Calculated properties

When thermal atomic layer deposition of W on W(110) from WF6 and NH3, with WF6 dosed first (doses: 10 Pa for 2 s then 100 Pa for 10 s, with 5 s purges) is calculated with a mean-field microkinetic model on rev-vdW-DF2 (worse than guessing on published processes) (remark: this model missed its lab check; saturation is unsure, as dense layers rebuild the surface; no growth of W; that may be false, as this functional puts deposition too far uphill), the net W gain per ALD cycle at a substrate temperature of 300 °C is 0.0063 atoms/nm².